First-principles data

[DFT-r2SCAN] AlCsO4Ti (F-43m, cubic): r2SCAN electronic dielectric constant = 2.71